DFT results

Within r2SCAN meta-GGA, rhombohedral B4Ga3LaO12 [R32] is found to have a bulk over shear modulus of 2.97, a longitudinal sound speed of 7.46 km/s, a transverse sound speed of 3.59 km/s, a mean sound speed of 4.04 km/s, a Debye temperature of 560 K and a minimum lattice thermal conductivity of 1.8 W/(m K).
Within r2SCAN meta-GGA, monoclinic Cm3AsS5Cl2 [Cc] is found to have a field gradient Vzz (As) of -16.7 ×10²¹ V/m², a field gradient's asymmetry (As) of 0.06, a quadrupole coupling size (As) of 125 MHz and a highest NQR line (As) of 62.7 MHz.
Cs2NaInCl6 [Fm-3m] was studied in r2SCAN+rVV10, where its electron density of states mass equals 0.47 m_e, its effective density of conduction states at 300 K equals 8e+18 per cm³, its distance to the next conduction band equals 3.01 eV, its hole mass equals 2.4 m_e, its hole density of states mass equals 8.6 m_e and its effective density of valence states at 300 K equals 6.3e+20 per cm³.
Within r2SCAN meta-GGA, orthorhombic CsHfNiS3 [Cmcm] is found to have a net magnetic moment of 0.17 μB/atom.
Within r2SCAN meta-GGA, orthorhombic MoNb3Ru2 [Cmmm] is found to have a nearest neighbours (Nb–Mo) of 2.72 Å and a nearest neighbours (Nb–Ru) of 2.75 Å.
cubic InPdZnZr [F-43m] was studied in r2SCAN meta-GGA, where its formation energy equals -0.51 eV/atom.
rhombohedral GaO2Sn [R-3m] was studied in r2SCAN meta-GGA, where its interband ε2 (3 eV) equals 1.5 and its interband ε2 (5 eV) equals 3.3.
trigonal BiO6SbSc [P-31c] was studied in r2SCAN meta-GGA, where its unscreened plasma energy of free electrons equals 2.04 eV, its least unscreened plasma energy over polarisations equals 1.74 eV, its lowest plasmon equals 1.08 eV, its width of clear window above plasmon equals 0.00 eV, its sunlight absorbed by an opaque piece equals 78 % and its daylight through a 10 nm film equals 70 %.